| formula | space group | functional | Hill shear modulus [GPa] | polycrystalline Young's modulus (Hill) [GPa] | elastic constant C$_{11}$ [GPa] | elastic constant C$_{12}$ [GPa] | elastic constant C$_{13}$ [GPa] | elastic constant C$_{33}$ [GPa] |
|---|---|---|---|---|---|---|---|---|
| ZnCdMg$_{2}$O$_{4}$ | R$\bar{3}$m | PET-OMat-S (machine-learned potential) | 71.07 | 183.5 | 258.4 | 99.17 | 81.56 | 275.1 |